{"compound": "Au3In4Sn2", "space_group": "#164", "system": "neutral vacancy on the Sn sublattice (V_Sn), 36-atom cell, from the pure elements", "method": "HSE06", "remark": "doubtful: it includes the strain energy of another functional's geometry", "formation energy [eV]": 0.66}